Calculated properties

formula, symmetry, method, remark, formation energy per atom [eV per atom]
YWB₄, No. 55, r²SCAN+D3(BJ), -, -0.66
Mg₆Ir₂Rh, No. 164, HSE06, doubtful: it includes the strain energy of another functional's geometry, -0.42
BaMgSi, No. 62, MACE-MPA-0 (machine-learned potential), -, -0.34
Ca₅Ag, No. 123, HSE06, doubtful: it includes the strain energy of another functional's geometry, -0.08
LiInSi₂O₆ clinopyroxene, -, r²SCAN+D3(BJ), -, -2.69
CoNiAl₆, No. 160, MACE-MPA-0 (machine-learned potential), -, -0.06
Cd₂SnGeP₃As, No. 1, r2SCAN, -, -0.16
Y2Zn6Ge3, P-62m, PET-MAD-S 1.6 (machine-learned potential), -, -0.45
YAu₃, No. 59, PET-OMat-S (machine-learned potential), -, -0.74
CdHg6SeTe6, Imm2, r²SCAN+D3(BJ)-ATM+SOC, doubtful: it includes the strain energy of another functional's geometry, -0.27
Sc₅Se₄S, No. 87, PBEsol, -, -1.75
FrZnI₃, No. 36, PBEsol, -, -1.14
Ag3Br5, C2/m, TM, doubtful: it includes the strain energy of another functional's geometry, -0.39
CaRhBi₂, No. 129, PBEsol, -, -0.51
Ta₂NbRu₃, No. 123, r2SCAN, -, -0.34
Ta₃TiC₃Si, No. 8, PBEsol, -, -0.49